Computed values

1. amorphous In-Ga-Zn oxide (In:Ga:Zn = 2:1:1), 18 Zn atoms, defect-free, quenched sample 8: HSE06 on r2SCAN geometries (remark: such values missed their lab check; a learned potential made the glass) mean size of the quadrupole coupling C_Q of ⁶⁷Zn (over all) 22.8 MHz, mean size of the quadrupole coupling C_Q of ⁶⁷Zn (over the 14 bonded to 4 O) 23.0 MHz, mean size of the quadrupole coupling C_Q of ⁶⁷Zn (over the 3 bonded to 5 O) 26.4 MHz